Cd (0001)/baddeleyite-type HfO2 (001) interface by r2SCAN+rVV10 -> spacing 2.30 Å
Pt3Sn(111) on C(110) (diamond structure) by r2SCAN+rVV10 -> spacing 1.89 Å
Pb(111) on CaCO3(10−14) (calcite structure) by r2SCAN+rVV10 -> spacing 2.89 Å
Li (110)/LaScO3 (100) interface by r2SCAN+rVV10 -> spacing 1.44 Å